Calculated properties

Task: estimate the r2SCAN0 result for KPF6 [R-3].
Answer: total magnetic moment per atom 0.00 μB per atom

Q: What does DFT (PBE) give for TaReGe [Pnma]?
A: The average volume per atom is 16.3 Å³ per atom.

Task: estimate the DD-RSH-CAM with spin-orbit coupling result for BiMg2GaS5 [P3m1].
Answer: calculated E_gap 1.98 eV

Task: estimate the r2SCAN meta-GGA result for CuScMo2O8 [C2/m].
Answer: average volume per atom 23.6 Å³ per atom

Q: What does r2SCAN meta-GGA give for Pm3Ta2N6 [I4/mmm]?
A: The formation energy per atom is -1.60 eV per atom.

Task: estimate the HSEsol result for CsTlSnBr6 [P4_2/mmc].
Answer: average volume per atom 33.1 Å³ per atom

Task: estimate the DFT (PBE) result for CsCeCuS3 [Cmcm].
Answer: formation energy per atom -1.43 eV per atom

Q: What does r2SCAN meta-GGA give for Dy6Nb5S16 [Cm]?
A: The formation energy per atom is -1.95 eV per atom.

Task: estimate the r2SCAN meta-GGA result for Ga5Al(BO3)6 [P-1].
Answer: formation energy per atom -2.44 eV per atom

Task: estimate the r2SCAN meta-GGA result for KCuAs [P6_3/mmc].
Answer: bulk modulus K 42 GPa

Q: What does r2SCAN meta-GGA give for LiVO2 [C2/m]?
A: The formation energy per atom is -2.55 eV per atom.

Q: What does r2SCAN meta-GGA give for Sr2Co2NiSi5 [P4mm]?
A: The formation energy per atom is -0.38 eV per atom.

Task: estimate the r2SCAN+rVV10 result for Ca(O2)2 [C2/m].
Answer: theoretical density 2.73 g/cm³, E_hull (compound itself excluded from the hull) 129 meV/atom, cohesive energy 3.96 eV per atom and electronic density of states at the Fermi level N(E_F) 0.05 per eV per atom

Q: What does r2SCAN meta-GGA give for La2Ni2Zn15 [R-3m]?
A: The theoretical density is 7.60 g/cm³, the E_hull (compound itself excluded from the hull) is 46 meV/atom, the cohesive energy is 2.34 eV per atom and the electronic density of states at the Fermi level N(E_F) is 0.42 per eV per atom.

Task: estimate the r2SCAN+rVV10 result for BiSe [Fm-3m].
Answer: formation energy per atom -0.15 eV per atom
In the lab, BiSe (P-3m1) shows a formation enthalpy of -48.1 kJ/mol (298.15 K, direct synthesis calorimetry).

Q: What does r2SCAN meta-GGA give for CaBe2N2 [I4/mcm]?
A: The calculated E_gap is 2.01 eV.

Task: estimate the DFT (PBEsol) result for L21 HfMnRh2.
Answer: average volume per atom 15.2 Å³ per atom

Q: What does r2SCAN+U give for SrLaVO4 [I4mm]?
A: The total magnetic moment per atom is 0.00 μB per atom.

Task: estimate the r2SCAN meta-GGA result for AgNbSe2 [P6_3mc].
Answer: theoretical density 7.18 g/cm³, E_hull (compound itself excluded from the hull) 71 meV/atom, cohesive energy 4.27 eV per atom and electronic density of states at the Fermi level N(E_F) 0.05 per eV per atom

Q: What does DFT (PBE) give for T2-Ta5SiB2?
A: The formation energy per atom is -0.68 eV per atom.

Q: What does r2SCAN+U give for CrSbO3 [Pnma]?
A: The maximum atomic magnetic moment μ_max is 2.45 μ_B, the magnetization is 0.00 T and the E(lowest non-FM order) − E(FM) is -4 meV per magnetic atom.

Q: What does r2SCAN meta-GGA give for Li3AuC4 [R-3m]?
A: The total magnetic moment per atom is 0.00 μB per atom.

Q: What does r2SCAN meta-GGA give for beta-Fe2O(PO4)?
A: The E_hull (compound itself excluded from the hull) is -34 meV/atom.

Q: What does LDA against the same mixture give for U2ONS2 [P-4m2] (compare: mixture)?
A: The formation energy with respect to competing phases (LDA) is 9 meV/atom.

Q: What does r2SCAN+rVV10 give for Sc(SO4)Cl [P4/nmm]?
A: The average volume per atom is 15.1 Å³ per atom.

Task: estimate the r2SCAN+rVV10 result for K3TaMn2As4 [Cm].
Answer: maximum atomic magnetic moment μ_max 4.12 μ_B, magnetization 0.00 T and E(lowest non-FM order) − E(FM) -79 meV per magnetic atom

Q: What does r2SCAN meta-GGA give for Hf3AlC2 MAX phase [P63/mmc]?
A: The formation energy per atom is -0.90 eV per atom.

Q: What does r2SCAN+U give for CoAl2CrO6 [R3]?
A: The elastic shear modulus is 145 GPa and the elastic modulus (E) is 363 GPa.

Task: estimate the BEEF-vdW against the same mixture result for Mg3SiS4Br2 [P21] (compare: mixture).
Answer: BEEF-vdW energy relative to the mixture of competing phases 32 meV/atom

Task: estimate the DFT (PBE) result for Ta3Ni3BP2 [P-62m].
Answer: theoretical density 11.70 g/cm³, E_hull (compound itself excluded from the hull) 150 meV/atom, cohesive energy 6.35 eV per atom and electronic density of states at the Fermi level N(E_F) 0.96 per eV per atom

Q: What does DD-r2SCANH with spin-orbit coupling give for ordered Ba0.5Ca0.5CO3 [R-3c]?
A: The calculated E_gap is 8.89 eV.

Task: estimate the r2SCANh result for Na2TiTeO6 [R3].
Answer: total magnetic moment per atom 0.00 μB per atom